Computed values

(101) surface of α-cristobalite SiO2 with 4.9 Q³ silanols per nm², reaction O-SiH2I* + H → O-SiH2* + HI (ligand's removal by a hydrogen atom; following O-H* + SiH2I2 → O-SiH2I* + HI; the grafted Si is bonded to one O of the surface), 1.63 nm² cell
functional: HSE06-D3(BJ)//r2SCAN+rVV10 with a CCSD(T) cluster correction
remark: not checked against measurements; no saddle was found
energy barrier relative to the adsorbed reactants: 0.34 eV
effective activation barrier E_eff (maximum height of any state above any preceding state, desorption included): 0.41 eV